PET-OMat-S (machine-learned potential) run on triclinic IrLa6P2Se3 (P-1, no. 2), H_i (q = 0), 36-atom cell, from the pure elements finished: formation energy = -0.32 eV
PBEsol run on Sr4RuGaO8 (Cmmm), neutral Sr vacancy (site 2 of 2), 28-atom cell, from the pure elements (remark: not the ground state) finished: formation energy = 6.91 eV
PET-OMat-S (machine-learned potential) run on hexagonal intermetallic ScInAl (P-6m2, no. 187), In_Sc (q = 0), 36-atom cell, from the pure elements finished: formation energy = 1.76 eV
r2SCAN+SOC run on Pt8In2P (P4/mmm), neutral In interstitial, 33-atom cell, from the pure elements finished: formation energy = 2.97 eV
LDA run on monoclinic Al5In2As5Sb2 (Cm, no. 8), In_Al (q = 0) (site 2 of 5), 42-atom cell, from the pure elements (remark: doubtful: it includes the strain energy of another functional's geometry) finished: formation energy = 0.42 eV
r2SCAN+SOC run on cubic copper bismuth oxide Cu7BiO12 (Im-3, no. 204), V_Cu (q = 0) (6-fold site), 40-atom cell, from the pure elements (remark: doubtful: it includes the strain energy of another functional's geometry) finished: formation energy = 3.53 eV
HSE06 run on monoclinic Sn2Ge3Si7 (Pm, no. 6), V_Ge (q = 0) (site 3 of 3), 24-atom cell, from the pure elements (remark: doubtful: it includes the strain energy of another functional's geometry) finished: formation energy = 2.93 eV
HSE06 run on hexagonal lanthanum lutetium oxide (P6_3/mmc, no. 194), V_O (q = 0) (4-fold site), 30-atom cell, from the pure elements (remark: doubtful: it includes the strain energy of another functional's geometry) finished: formation energy = 6.76 eV